First-principles data

r2SCAN with a full core hole predicts that a hydroxyl's O at interstitial H (charge +1) in a-InGaZnO4 (cooling rate 3 K/ps) (remark: such values missed their lab check; a learned potential made the glass; some sites include a lasting rearrangement of the glass) has a shift of the onset of the O K-edge absorption (relative to the same atom without the defect, mean over the 3 sites where it's bonded to 2 In) of 1.85 eV, a shift of the onset of the O K-edge absorption (relative to the same atom without the defect, mean over the 5 sites where it's bonded to 2 In and 1 Zn) of 1.93 eV, a shift of the onset of the O K-edge absorption (relative to the same atom without the defect, mean over the 4 sites where it's bonded to 1 In and 1 Ga) of 1.95 eV, a shift of the onset of the O K-edge absorption (relative to the same atom without the defect, mean over the 3 sites where it's bonded to 1 In, 1 Ga and 1 Zn) of 1.46 eV, a shift of the onset of the O K-edge absorption (relative to the same atom without the defect, mean over the 3 sites where it's bonded to 1 In and 1 Zn) of 1.47 eV and a shift of the onset of the O K-edge absorption (relative to the same atom without the defect, mean over the 4 sites where it's bonded to 1 In and 2 Zn) of 1.77 eV.